Simulation summary

formula, case, functional, remark, result
"Ir_2/α-cristobalite SiO₂(101), Cl coverage 4.9 per nm²", "lowest-lying isomer found, unreacted with the support", HSE06+D3(BJ)//r2SCAN+rVV10, the same calculation in r2SCAN+rVV10 missed its lab check; an atom lies within the surface; rests on an intact structure that is metastable against reacting with the surface, binding energy per atom against isolated adatoms (positive if bound) 0.84 eV; energy to detach one atom as an isolated adatom 1.69 eV; binding energy per atom against free atoms (positive if bound) 2.39 eV
"adsorbed Sn 3-mer on O-modified Ru(0001) (2×2 adlayer, θ = 1/4, hcp threefold sites)", "lowest-lying isomer found, unreacted with the support", RPBE, the same calculation in r2SCAN+rVV10 missed its lab check, binding energy per atom against isolated adatoms (positive if bound) 0.01 eV; energy to detach one atom as an isolated adatom 0.22 eV; binding energy per atom against free atoms (positive if bound) 3.47 eV
graphene-supported Au_2 cluster, "lowest-lying isomer found, unreacted with the support", r2SCAN+rVV10, this method missed its lab check, binding energy per atom against isolated adatoms (positive if bound) 1.22 eV; energy to detach one atom as an isolated adatom 2.44 eV; energy per atom relative to the bulk metal 2.10 eV; binding energy per atom against free atoms (positive if bound) 1.72 eV
"3-atom W cluster on bare WC(0001), ending in W", "lowest-lying isomer found, unreacted with the support", PBEsol, the same calculation in r2SCAN+rVV10 missed its lab check, binding energy per atom against isolated adatoms (positive if bound) 0.44 eV; energy to detach one atom as an isolated adatom 0.83 eV; energy per atom relative to the bulk metal 1.77 eV; binding energy per atom against free atoms (positive if bound) 7.37 eV
"indium cluster containing 3 atoms, supported on copper(100)", "lowest-lying isomer found, unreacted with the support", r2SCAN+rVV10, this method missed its lab check, binding energy per atom against isolated adatoms (positive if bound) 0.02 eV; energy to detach one atom as an isolated adatom 0.03 eV; binding energy per atom against free atoms (positive if bound) 3.15 eV
"2-atom indium cluster on the (111) surface of silicon, each top Si atom capped by one H", "lowest-lying isomer found, unreacted with the support", HSE06+D3(BJ)//r2SCAN+rVV10, the same calculation in r2SCAN+rVV10 missed its lab check; rests on an intact structure that is metastable against reacting with the surface; the program warned about an electronic state, binding energy per atom against isolated adatoms (positive if bound) 0.22 eV; energy to detach one atom as an isolated adatom 0.43 eV; binding energy per atom against free atoms (positive if bound) 1.18 eV
"copper cluster containing 4 atoms, supported on silver(111)", "lowest-lying isomer found, unreacted with the support", PBEsol, the same calculation in r2SCAN+rVV10 missed its lab check, binding energy per atom against isolated adatoms (positive if bound) 0.39 eV; energy to detach one atom as an isolated adatom 0.70 eV; energy per atom relative to the bulk metal 0.93 eV; binding energy per atom against free atoms (positive if bound) 3.14 eV; energy to split into adsorbed clusters of 2 and 2 atoms 1.00 eV
Sb5 cluster on freestanding monolayer MoS₂ with one in 16 top S atoms missing, "lowest-lying isomer found, unreacted with the support", PBEsol, the same calculation in r2SCAN+rVV10 missed its lab check; each separated part has a vacancy of its own, binding energy per atom against isolated adatoms (positive if bound) -0.71 eV; energy to detach one atom as an isolated adatom -0.58 eV; energy to split into adsorbed clusters of 3 and 2 atoms 1.08 eV